In experiments on SnO2 (P42/mnm), the band gap is 3.5 eV (approximate).
Task: estimate the HSE06@PBE result for rutile SnO2 in P4_2/mnm, #136.
Answer: calculated bandgap 2.79 eV

Q: What does HSE06@PBE give for the (0001) face of lonsdaleite (C) in P6_3/mmc, #194 (18.7 Å thick hydrogen-passivated film)?
A: The E_vac − E_CBM is 0.73 eV.